DFT results

two-atom system of uncharged Sn and Ta in free space, lowest potential curve found, separated-atom asymptote set to zero by scalar-relativistic LDA (remark: not checked against measurements) => two-body interaction energy at 0.9 Å separation 433.0 eV, two-body interaction energy at 1 Å separation 272.9 eV
diamond cubic Si [Fd-3m], interstitial Rh, charge 0, spin 1/2, about C2v symmetry, nucleus: Si with 4 Si at 2.34 to 2.39 Å and 1 Rh at 2.50 Å, 2.5 Å from the atom with the most spin, mean of 2 alike by PBEsol on HSE06 geometries (remark: not a gapped ground state in this method; sensitive to the k-mesh; the isotropic part lacks core polarization) => ²⁹Si isotropic hyperfine coupling constant -5.67 MHz, anisotropic HF interaction constant b for ²⁹Si (defined by A∥ = a + 2b) -5.61 MHz
CH2CCHCH* dissociation to CHCHCCH* + H* at the (111) surface of rhodium by harmonic transition-state theory on r2SCAN+rVV10//rev-vdW-DF2 (remark: the same calculation in rev-vdW-DF2 missed its lab check on barriers; the slab's lower magnetic state isn't used) => log10 of the forward rate coefficient in s⁻¹ at 200 °C 8.2, log10 of the forward rate coefficient in s⁻¹ at 300 °C 9.0, log10 of the forward rate coefficient in s⁻¹ at 400 °C 9.6, log10 k_b (s⁻¹ per site, unit coverages) at 300 °C 7.4
bis(1-dimethylamino-2-methyl-2-propoxo)tin adsorbed on bare Cu(111), associative (non-dissociative) adsorption at 0.67 nm⁻² by rev-vdW-DF2 (remark: the same calculation in r2SCAN+rVV10 missed its lab check; partly dissociated, with a bond stretched by over 18%) => adsorbate binding energy E_b (more negative = stronger binding) -1.67 eV
the aqueous cleavage of the Si-O bond of Si(OH)3-OZr(OH)3 (a cluster model of a silicate of Zr) by HF with H3O⁺, 3 further explicit waters, etchant at 1 mol/L, its parts already together, associative path by ωB97M-V/C-PCM//B3LYP-D4 (remark: this method missed its lab check; includes the metal's uptake of water; the metal may hold too few waters; forms with a further bridge, which can be much lower, were left out) => ΔG(separated reactants → reactant complex) at 25 °C -93.0 kJ/mol, relative Gibbs energy of TS1 (Si-F formation, 25 °C, separated reactants taken as zero) -55.8 kJ/mol, G_rel of the 1st intermediate (adduct, T = 25 °C, referenced to separated reactants) -71.5 kJ/mol, ΔG‡ of TS2 (3 H transfers) measured from the separated reactants at 25 °C -50.6 kJ/mol, ΔG(separated reactants → adduct Int2) at 25 °C -86.6 kJ/mol, G_rel of the 3rd TS (Si-O bond-breaking step, T = 25 °C, zero at isolated reactants) -57.6 kJ/mol
gaseous GaMe(Me-amd), name: (N,N'-dimethylacetamidinato)(methyl)gallium by ωB97X-D3(BJ) => zero-point energy 4.556 eV
CsCl-type NiAl(110) / one sheet of 2H-TaS2 / CsCl-type NiAl(110) junction, bottom to top, 4:5:4 surface-cell match, max strain 1.4%, close-packed rows of each layer rotated 25° then 25° from the layer below, zigzag rows for the sheet by r2SCAN+rVV10 (remark: an idealized interface) => interlayer spacing (between the 2H-TaS2 and the upper NiAl) 2.27 Å, shortest S-Al distance (between the 2H-TaS2 and the upper NiAl) 2.51 Å, shortest S-Ni distance (between the 2H-TaS2 and the upper NiAl) 2.23 Å, shortest Ta-Al distance (between the 2H-TaS2 and the upper NiAl) 3.80 Å
(La, Al) co-substituted perovskite SrTiO3 (1 La on Sr sites and 1 Al on Ti sites per 4 formula units), lowest arrangement found, (001) film clamped to the lattice of LaNiO3, space group P2, pseudocubic axes a ≤ b by LDA (remark: the same calculation in PBEsol on the r2SCAN+rVV10 structure missed its lab check; for one orientation of the dopants) => electronic contribution to the permittivity along a 5.66, electronic dielectric constant ε_∞ along b 5.80, c-axis electronic dielectric constant 5.67
RuAl(110) (clean surface), surface Ru atom (bonded to H, 6 Al and 4 Ru, and to Si of the adsorbate; 0.2 Å above the adsorbate-free surface's top heavy atom) beside reacted SiH(NMe2)3 (split into C6H18N3Si (on Ru) and H (on Ru)), surface coverage 1.00 nm⁻² by r2SCAN ΔSCF on r2SCAN+rVV10 geometries (remark: its lab check passed, but had no case like this; other products may be lower) => Ru 3d5/2 core-level shift with respect to the substrate line 0.30 eV, Ru 3d5/2 initial-state shift vs. the substrate line 0.24 eV, final-state contribution to the Ru 3d5/2 core-level shift relative to the substrate peak 0.06 eV
SiF3CH3* dissociation into CH3* and SiF3* on Ir(111) by rev-vdW-DF2 (remark: this method missed its lab check; a much lower path may exist; DFT didn't follow the whole path) => activation energy from the adsorbed reactant 1.17 eV, E_TS relative to the gas-phase reactant 0.88 eV
wurtzite ZnO with 16.7% Be on the cation sublattice, unstressed, one Zn40Be8O48 SQS, uniform polarity inversion across the flat-layer hexagonal state by PBEsol (remark: not checked against measurements) => activation barrier for ferroelectric switching 175.1 meV per formula unit, total energy change on polarization reversal with the dopant configuration frozen -0.2 meV per formula unit, ½ΔP on switching, c-axis component 90.8 μC cm⁻²
Al3O3N in the amorphous state, reaction Al-O + H2O → Al-OH + H-O of one molecule with one Al-O bond, one typical site, r(Al–O) = 1.72 Å, CN of attacked Al = 3 O + 1 N, CN of leaving O = 3 Al, θ(Al–O–Al) = 109°, 144° from the reacting bond by r2SCAN on r2SCAN+rVV10 geometries (remark: barely checked against measurements; a learned potential made the glass; other bonds change too; probably about 0.2 eV too low, to judge by coupled cluster on molecules; the search is unsure in glasses with a metal; includes the molecule's move from another atom, where it may react more easily; the attacked bond doesn't fully break) => activation energy relative to the molecule's lowest-energy state next to the bond 0.29 eV
the reaction SiClCH3* → CH3* + SiCl* on Ni/Si-terminated NiSi(111) by rev-vdW-DF2 (remark: not checked against measurements) => reaction energy E_rxn, non-interacting separate adsorbates -0.75 eV
3C-SiC (space group F-43m) doped with 1.8×10²¹ cm⁻³ B occupying 3.7% of the Si sites, neutral dopants in a periodic supercell, undoped r2SCAN lattice parameters, without SOC by HSE06 on r2SCAN geometries (remark: this method missed its lab check) => calculated bandgap shift of the undoped host with the same number of holes and a uniform compensating background -0.016 eV, hole optical effective mass (undoped host, same hole concentration, jellium background) 0.676 m_e, unscreened plasma energy of the undoped host at the same hole concentration with a jellium background 1.91 eV
near-interface N vacancy in Si4O5N2/Si(001), 0.6 Å into Si from interface 1, 3-fold Si-coordinated site by TASK (remark: one site in one model; the carrier is trapped on other atoms nearby; the same calculation in HSE06 missed its lab check) => effective U for charge state 0 0.38 eV
bare (111)-oriented gold surface, ordered monolayer of the thiol C12H26S (R-SH → RS* + ½ H2, R = dodecyl), packing density 4.58 molecules/nm², 1 per supercell by rev-vdW-DF2 (remark: without the metal adatoms that real thiolates bind; without the herringbone reconstruction) => n(gauche) for the tail bonds 0 per cell, average number of molecule–surface bonds 2 per molecule, mean d(S_mol–Au_surf) 2.49 Å
the gas-phase ion-pair formation e⁻ + CH2FBr → CHFBr⁺ + H⁻ + e⁻ by B2GP-PLYP-D3(BJ)//ωB97X-D3(BJ) (remark: not checked against measurements) => thermochemical reaction threshold ΔE(0 K) 11.92 eV
substitutional F on the O site in amorphous Ga-Zn-O (Ga:Zn = 1:5), relative to half a molecule each of F2 and O2, electron chemical potential at the CBM, O site with original nearest neighbours Ga at 1.80, 1.82 Å and Zn at 1.96 Å by DD-PBE0 (remark: a learned potential made the glass; not checked against measurements; one site in one model; the ion has left its site, so it's more like an interstitial near a neutral vacancy) => formation energy in charge state -1 0.02 eV
amorphous 1:3:6 indium-gallium-zinc oxide, O atom (bonded to 4 Zn; 3.86 Å from the defect) at interstitial H (charge -1; as a hydroxyl; nearest metals Zn at 2.4 Å, Zn at 2.4 Å, In at 2.6 Å, Zn at 2.7 Å and Zn at 2.7 Å) by r2SCAN (remark: not checked against measurements; a learned potential made the glass; metals trap two of the electrons, and in HSE06 such forms are almost never as stable as charge +1; without the cell's charged background, about 0.2 eV higher per unit of positive charge; with the core hole its sign may differ) => initial-state O 1s core-level binding energy shift relative to the O average in the defect-free film -0.20 eV, defect-induced initial-state shift in the O 1s binding energy of the same atom -0.02 eV
amorphous SiO2 film surface with an areal OH density of 4.1/nm², tetraisopropoxohafnium adsorbed on a full inhibitor layer of bis(dimethylamino)dimethylsilane (bound by SiMe2(NMe2)2 + H* → SiC4H12N* + C2H7N; 2.1 per nm²), simulation cell cross-section 1.45 nm² by transition-state theory on HSE06-D3(BJ)//r2SCAN+rVV10 (remark: not checked against measurements; one patch of a glass that a learned potential made; the slab has a lower form; with estimated vibrations) => Arrhenius parameter E_a of molecular desorption at 250 °C 0.95 eV, lg(k_des/s⁻¹), molecular desorption, T = 150 °C 10.6, lg(k_des/s⁻¹), molecular desorption, T = 250 °C 12.8
the reaction CH2OH* → HCHO* + H* on Mo/Si-terminated tetragonal MoSi2(110) by rev-vdW-DF2 => stretched O-H bond length in the TS geometry (bond breaking) 1.30 Å, magnitude of the TS imaginary frequency with the slab atoms held fixed 1311 1/cm, net Bader charge on the adsorbate in the activated complex -0.95 e, ΔE_ZPE‡ for the forward reaction -0.21 eV
reactant complex of the gas-phase oxidative addition Rh(acac) + SiH2Cl2 → Rh(SiH2Cl)(acac)Cl, triplet; acac: acetylacetonate by PBE0-D3(BJ)//ωB97X-D3(BJ) (remark: not checked against measurements; a ground state's spin is unsure) => ΔH_298 with respect to the isolated reactants -129.6 kJ/mol
gas-phase reaction AuMe3(PMe3) → AuMe2(PMe3) + Me by PBE0-D3(BJ) (remark: not checked against measurements) => reaction enthalpy for bond cleavage at 298 K 238.1 kJ/mol, reaction entropy ΔS_r (298 K, 1 bar) 184 J/(mol K)
gaseous RuF4, p = 10 Pa, p(N2) = 100 Pa by unimolecular rate theory on ωB97M-V//PBE0-D3(BJ) (remark: this method missed its lab check on main-group rates) => log10 of an upper bound on the total one-step unimolecular decomposition rate in s⁻¹ at 100 °C -28.7, log10 of an upper bound on the total one-step unimolecular decomposition rate in s⁻¹ at 200 °C -19.6, log10 of an upper bound on the total one-step unimolecular decomposition rate in s⁻¹ at 300 °C -13.8, log10 of an upper bound on the total one-step unimolecular decomposition rate in s⁻¹ at 400 °C -9.8, lower bound on the temperature at which the total one-step unimolecular decomposition rate reaches 0.01 s⁻¹ 780 °C